Simulation summary

With RPBE, we obtain for O interstitial at the asymmetric Σ75 (3 4̄ 0)/(2 1̄1 10) grain boundary in fcc Ir (misorientation 52.2°) (MLIP stability rank 68/132 (rank 1 most stable), solute coverage 0.9 atoms/nm²) (remark: not checked against measurements) an energy change on moving the solute from its most stable site in bulk Ir to this site (negative if bound) of -0.38 eV.